Si5C3Ge2 in Imm2 / LDA (remark: doubtful: it includes the strain energy of another functional's geometry) / E_form: 0.14 eV per atom
InGaSb2 in P3m1 / PET-MAD-S 1.6+D3(BJ) (machine-learned potential) / E_form: -0.18 eV per atom
KYAu2Al2 in Cm / GGA-PBE / E_form: -0.35 eV per atom
TlSbS3 in Pnma / MACE-MPA-0 (machine-learned potential) / E_form: -0.14 eV per atom
FeCo2Ni in P-6m2 / GGA-PBE / E_form: 0.04 eV per atom
Au2In in P6_3/mmc / rev-vdW-DF2 / E_form: -0.09 eV per atom
InAl2BN4 in P3m1 / PET-OMat-S (machine-learned potential) / E_form: -0.65 eV per atom
HZO in Pc / GGA-PBE (remark: doubtful: it includes the strain energy of another functional's geometry) / E_form: -3.52 eV per atom
BaSrZrTiO6 in Pmmm / r²SCAN (remark: doubtful: it includes the strain energy of another functional's geometry) / E_form: -3.52 eV per atom
Ba2CuTeSe6 in I4/m / GGA-PBEsol / E_form: -0.84 eV per atom
InGaAl2Sb4 in P1, P1 atomic arrangement with 50% mixed pairs / PET-MAD-S 1.6 (machine-learned potential) / E_form: -0.24 eV per atom
SnPb4Ge5 in I-4 / rSCAN / E_form: 0.21 eV per atom
TaMoSe4 in P-3m1 / PBE+D3(BJ) / E_form: -0.73 eV per atom
AgPS3 in C2/m / rev-vdW-DF2 (remark: doubtful: it includes the strain energy of another functional's geometry) / E_form: -0.21 eV per atom
Mg2ZnN2 in I4/mmm / PET-OMat-S (machine-learned potential) / E_form: -0.52 eV per atom
NiCuAl2 in P4/mmm / GGA-PBEsol / E_form: -0.46 eV per atom